Computed values

Q: What does transition-state theory on rev-vdW-DF2//r²SCAN+rVV10 give for the reaction C12H28NSi* → CH2* + C11H26NSi* at a full inhibitor layer of (dimethylamino)dimethyl(octyl)silane (bound by SiMe2(nOct)(NMe2) → SiC12H28N* + ½ H2; 1.9 per nm²) on pristine Ru(0001) (lateral cell area: 1.57 nm²) (remark: r2SCAN+rVV10 missed its lab check on layers' densities and losses; some of the layer's molecules broke further as it was packed; the reference surface relaxed to a lower form; with estimated vibrations)?
A: The Arrhenius parameter Ea for the forward rate constant at 250 °C is 0.26 eV, the 250 °C rate constant in the forward direction, as log10(k/s⁻¹) is 10.6 and the log10 of the site-normalised forward rate (s⁻¹) at 250 °C, reverse step neglected is 10.6.

Task: estimate the transition-state theory on HSE06-D3(BJ)//r²SCAN+rVV10 result for the reaction OctPO3H2* → OctPO3H2 at a full inhibitor layer of octylphosphonic acid (bound by OctPO3H2 + OH* → PC8H17O3* + H* + H2O; 5.0 per nm²) on amorphous HfO2 with 6.7 OH per nm² (1.19 nm² cell) (remark: r2SCAN+rVV10 missed its lab check on layers' densities and losses; from a constrained structure, not a true saddle; one patch of a glass that a learned potential made; with estimated vibrations).
Answer: Arrhenius parameter Ea for the forward rate constant at 250 °C 0.53 eV and 250 °C rate constant in the forward direction, as log10(k/s⁻¹) 8.4